hydroxylated m-ZrO$_{2}$($\bar{1}$11), bridging OH coverage 4.5 nm⁻², (1-ethyl-1,4-cyclohexadiene)(ethylbenzene)ruthenium adsorbed, 1.33 nm² cell by r2SCAN+rVV10 → shortest distance from the molecule's C to the surface's Zr 3.07 Å, net Bader charge of the adsorbed molecule 0.01 e